optB88-vdW run on Co3Ni2Si10 [#166], -3% uniaxial strain along [1-100] finished: calculated band gap = 0.0 eV
rev-vdW-DF2 run on MgSn5O6 [#99], +3% biaxial strain in the (001) plane finished: volume = 18 Å³/atom